Calculated properties

| crystal | symmetry | system | method | result |
|---|---|---|---|---|
| TiPS3 | #148 | +1% biaxial strain in the (0001) plane | PBE+D3(BJ) | net magnetic moment μ 0.12 μB per atom |
| Nb2CSi | #166 | - | DFT (PBE) | volume 14.3 Å³/atom |